* rhombohedral Y4N3 (R-3m, no. 166), (11-20) surface, slab thickness = 5.2 Å: DFT-PBEsol near-Fermi-level density of states (DOS, window half-width ≈ 0.2 eV) 0.732 states/eV per atom
* monoclinic Na3HClF (C2/m, no. 12): HSEsol (remark: doubtful) direction-averaged hole mass m_h (harmonic mean) 2.167 m_e
* orthorhombic ordered La2S0.5Se2.5 (Immm, no. 71), (100) surface, slab thickness = 8.6 Å: hybrid DFT (HSE06) calculated band gap E_g 2.4 eV
* fcc Rh, neutral H_i, 27 atoms per supercell, pure elements as reference: PET-MAD-S 1.6 (machine-learned potential) formation energy E_f 0.3 eV
* monoclinic Ba2SrWO6 (C2/m, no. 12): hybrid DFT (HSE06) calculated band gap E_g 4.3 eV
* tetragonal Rh2InSn (I4/mmm, no. 139), (100) surface, slab thickness = 6.5 Å: DFT-PBEsol near-Fermi-level density of states (DOS, window half-width ≈ 0.2 eV) 0.700 states/eV per atom
* monoclinic Ni6CuAl5 (C2/m, no. 12), Rh_Ni (next to 7 Al, 1 Cu and 6 Ni), sublattice concentration 1/12: r2SCAN+rVV10 near-Fermi-level density of states (DOS, window half-width ≈ 0.4 eV) 0.506 states/eV per atom
* NiAg3Cu2Al8 (Pm): DFT (r2SCAN) (remark: doubtful: it includes the strain energy of another functional's geometry) energy relative to the composition-weighted average of Ag2CuAl4 and Ni2CuAl4 in their R3m forms 13.85 meV/atom